First-principles data

formula	symmetry	method	result
MgAgZn₄Al₆	C2/m	HSE06	K_0 75 GPa
Pb₇SnS₈	P4/mmm	PET-OMat-S (machine-learned potential)	C44 15.43 GPa; ν_VRH 0.279; speed of sound (longitudinal, polycrystalline) 3.483 km/s; shear sound speed (polycrystalline) 1.928 km/s; θ_D^el 213.7 K